When Pb2CdS2Se (P3m1) is calculated with r²SCAN (remark: doubtful), the CBM effective mass is 0.26 m_e.
When In2Zn3Se6 (R3) is calculated with PET-OMat-S+D3(BJ) (machine-learned potential), the atomic volume is 25.3 Å³/atom.